Computed values

formula  symmetry  case  theory  BEEF-vdW carbon adsorption energy E_ads [eV]  BEEF-vdW oxygen adsorption energy E_ads [eV]  E_ads(C) − E_ads(O) (BEEF-vdW) [eV]
(11-20)-oriented DyMgPd surface  P-62m, No. 189  slab: large  BEEF-vdW, on RPBE's structures  1.76  -3.49  5.252